DFT results

formula  space group  case  method  remark  result
Mn4N3  I4/mmm, tetragonal  tin incorporated on the manganese sublattice (Sn_Mn) (5-fold site), sublattice concentration 1/20  PBEsol+DMFT  -  largest long-lived d-shell local moment in the paramagnetic state 4.223 μB; largest instantaneous d-shell moment m_inst 4.323 μB
VMo2TaS8  Pmm2  neutral Mo vacancy (site 1 of 2), 24-atom cell  PBEsol+DMFT  -  largest long-lived d-shell local moment in the paramagnetic state 0.342 μB; largest instantaneous d-shell moment m_inst 1.768 μB
PbSnRu2O6  R3, rhombohedral  -  PBEsol+DMFT  -  largest long-lived d-shell local moment in the paramagnetic state 0.764 μB; largest instantaneous d-shell moment m_inst 1.413 μB
Hf3V2Se10  P-1  -  PBEsol+DMFT  -  largest long-lived d-shell local moment in the paramagnetic state 1.266 μB; largest instantaneous d-shell moment m_inst 2.079 μB
AgCuO2  P6_3/mmc, hexagonal  cadmium incorporated on the copper sublattice (Cd_Cu), sublattice concentration 1/8  PBEsol+DMFT  -  largest long-lived d-shell local moment in the paramagnetic state 0.589 μB; largest instantaneous d-shell moment m_inst 0.987 μB
Ti2TaIr  P4/mmm, tetragonal  (110) face, film thickness 4.4 Å  PBEsol+DMFT  -  largest long-lived d-shell local moment in the paramagnetic state 0.161 μB; largest instantaneous d-shell moment m_inst 1.597 μB; quasi-particle mass in units of the bare band mass 1.138
CoTi2Se4  C2/m, monoclinic  -  PBEsol+DMFT  -  largest long-lived d-shell local moment in the paramagnetic state 0.866 μB; largest instantaneous d-shell moment m_inst 1.562 μB; quasi-particle mass in units of the bare band mass 2.202
ZrTi4Co  P4/mmm, tetragonal  (110) face, film thickness 8.4 Å  PBEsol+DMFT  -  largest long-lived d-shell local moment in the paramagnetic state 0.295 μB; largest instantaneous d-shell moment m_inst 1.721 μB; quasi-particle mass in units of the bare band mass 1.234
MgFeRhPt  F-43m, cubic  nickel incorporated on the rhodium sublattice (Ni_Rh), sublattice concentration 1/8  PBEsol+DMFT  -  largest long-lived d-shell local moment in the paramagnetic state 2.942 μB; largest instantaneous d-shell moment m_inst 3.063 μB
Pt6Ni5Zn  Immm, orthorhombic  (001) face, film thickness 5.7 Å  PBEsol+DMFT  -  largest long-lived d-shell local moment in the paramagnetic state 0.552 μB; largest instantaneous d-shell moment m_inst 1.067 μB; quasi-particle mass in units of the bare band mass 2.190
Co3Ga2Ge  Cmmm, orthorhombic  neutral germanium monovacancy (V_Ge), 24 atoms per supercell  PBEsol+DMFT  -  largest long-lived d-shell local moment in the paramagnetic state 0.218 μB; largest instantaneous d-shell moment m_inst 1.383 μB
K2PdS2  Immm, orthorhombic  (100) face, film thickness 7.2 Å  PBEsol+DMFT  -  largest long-lived d-shell local moment in the paramagnetic state 0.011 μB; largest instantaneous d-shell moment m_inst 0.749 μB
Ir5Co3  Cmmm  -  PBEsol+DMFT  -  largest long-lived d-shell local moment in the paramagnetic state 0.702 μB; largest instantaneous d-shell moment m_inst 1.622 μB
Mn7InN2  P4/mmm  neutral N vacancy, 40-atom cell  PBEsol+DMFT  -  largest long-lived d-shell local moment in the paramagnetic state 3.856 μB; largest instantaneous d-shell moment m_inst 3.953 μB
PdS (palladium sulfide)  P4_2/mmc, tetragonal  (101) face, film thickness 6.0 Å  PBEsol+DMFT  -  largest long-lived d-shell local moment in the paramagnetic state 0.042 μB; largest instantaneous d-shell moment m_inst 0.881 μB; quasi-particle mass in units of the bare band mass 1.064
MoVS2Se2  P-6m2, hexagonal  neutral selenium on the sulfur site (Se_S), 24 atoms per supercell  PBEsol+DMFT  -  largest long-lived d-shell local moment in the paramagnetic state 0.542 μB; largest instantaneous d-shell moment m_inst 1.835 μB
Pt5Ni  -  (010) film, about 12 Å thick, with Pd for the outermost Pt  PBEsol+DMFT  -  largest long-lived d-shell local moment in the paramagnetic state 0.543 μB; largest instantaneous d-shell moment m_inst 1.049 μB; quasi-particle mass in units of the bare band mass 1.494
BaV2O6 (barium metavanadate)  C2/m, monoclinic  neutral oxygen monovacancy (v_O) (site 3 of 3), 27 atoms per supercell  PBEsol+DMFT  -  largest long-lived d-shell local moment in the paramagnetic state 1.908 μB; largest instantaneous d-shell moment m_inst 2.248 μB
stannite copper cobalt germanium sulfide  -  aluminum incorporated on the germanium sublattice (Al_Ge), sublattice concentration 1/4  PBEsol+DMFT  not the ground state  largest long-lived d-shell local moment in the paramagnetic state 2.813 μB; largest instantaneous d-shell moment m_inst 2.872 μB
RuRh2Pd  P4/mmm  (110) surface, 3.8 Å film  PBEsol+DMFT  -  largest long-lived d-shell local moment in the paramagnetic state 0.371 μB; largest instantaneous d-shell moment m_inst 1.686 μB; quasi-particle mass in units of the bare band mass 1.358
BaYCo4P4  P4/mmm  (101) surface, 3.5 Å film  PBEsol+DMFT  -  largest long-lived d-shell local moment in the paramagnetic state 0.503 μB; largest instantaneous d-shell moment m_inst 1.449 μB; quasi-particle mass in units of the bare band mass 1.680
spinel nickel germanate  -  zinc incorporated on the germanium sublattice (Zn_Ge), sublattice concentration 1/4  PBEsol+DMFT  -  largest long-lived d-shell local moment in the paramagnetic state 1.848 μB; largest instantaneous d-shell moment m_inst 1.894 μB
Mn (manganese)  Pm-3n, cubic  (111) face, film thickness 4.1 Å  PBEsol+DMFT  -  largest long-lived d-shell local moment in the paramagnetic state 3.569 μB; largest instantaneous d-shell moment m_inst 3.719 μB
HfNb2VN4  P3m1, trigonal  -  PBEsol+DMFT  -  largest long-lived d-shell local moment in the paramagnetic state 0.182 μB; largest instantaneous d-shell moment m_inst 1.731 μB